- (100)-oriented BaMnRhP2 surface (space group #119), 7.8-Å-thick slab: WC magnetic moment 0.42 μB/atom
- EuVO4 (space group I41/a), (001) surface, 8.5 Å film: HSE06 magnetic moment 1.00 μB/atom
- monoclinic Fe<sub>2</sub>Pd<sub>8</sub>Al (space group C2/m, no. 12): LDA magnetic moment 0.71 μB/atom
- cubic RuCoCuAl(110) (space group F-43m, no. 216), film thickness 8.2 Å: HISS magnetic moment 0.75 μB/atom
- monoclinic MnFeS<sub>3</sub>(010) (space group P2<sub>1</sub>/m, no. 11), film thickness 4.8 Å: r2SCAN magnetic moment 1.40 μB/atom
- hexagonal HfMn<sub>2</sub> (space group P6<sub>3</sub>/mmc, no. 194): HSE06 (remark: doubtful) magnetic moment 0.86 μB/atom
- rhombohedral LaFe<sub>2</sub>Si(11-20) (space group R3m, no. 160), film thickness 5.9 Å: PBEsol magnetic moment 0.82 μB/atom
- hexagonal UCuGe (space group P-6m2, no. 187): PBEsol magnetic moment 0.86 μB/atom
- monoclinic RuFeIr<sub>3</sub> (space group C2/m, no. 12): TM magnetic moment 0.47 μB/atom
- Cr2Rh2C, (10-11) film, about 9 Å thick (on the ordered crystal's own axes): OFR2 (remark: doubtful) magnetic moment 0.17 μB/atom
- tetragonal Gd<sub>2</sub>CoAl<sub>4</sub>Ge<sub>2</sub>(100) (space group I4/mmm, no. 139), film thickness 6.2 Å: PBEsol magnetic moment 1.59 μB/atom
- NaCl-type NpSb: PBEsol magnetic moment 1.98 μB/atom
- monoclinic Sn<sub>2</sub>MnTe<sub>4</sub> (space group C2/m, no. 12): PBEsol magnetic moment 0.51 μB/atom
- trigonal Rh<sub>2</sub>CoAl(11-20) (space group P3m1, no. 156), film thickness 5.4 Å: HSE06 magnetic moment 0.88 μB/atom
- tetragonal RhCo<sub>4</sub>Ga<sub>5</sub>(110) (space group P4/mmm, no. 123), film thickness 4.1 Å: PBEsol magnetic moment 0.30 μB/atom
- Heusler TiCo<sub>2</sub>Sn(110), film thickness 6.4 Å: PBEsol magnetic moment 0.02 μB/atom